Simulation summary

Q: What does r²SCAN give for Zn₃Al₂S₆ in No. 146?
A: The 1D u_rms(Zn) at 0 K is 0.048 Å, the 1D u_rms(Al) at 0 K is 0.052 Å and the 1D u_rms(S) at 0 K is 0.051 Å.

Task: estimate the r²SCAN result for SrSnGeO₅ in No. 15.
Answer: 1D u_rms(Sr) at 0 K 0.044 Å, 1D u_rms(Sn) at 0 K 0.031 Å, 1D u_rms(Ge) at 0 K 0.034 Å and 1D u_rms(O) at 0 K 0.057 Å

Q: What does r²SCAN+rVV10 give for AgCuHgSnTe₄ in No. 82?
A: The 1D u_rms(Ag) at 0 K is 0.053 Å, the 1D u_rms(Cu) at 0 K is 0.054 Å, the 1D u_rms(Hg) at 0 K is 0.047 Å, the 1D u_rms(Sn) at 0 K is 0.041 Å and the 1D u_rms(Te) at 0 K is 0.042 Å.

Q: What does r²SCAN give for BiRuSe in No. 14?
A: The 1D u_rms(Bi) at 0 K is 0.029 Å, the 1D u_rms(Ru) at 0 K is 0.031 Å and the 1D u_rms(Se) at 0 K is 0.036 Å.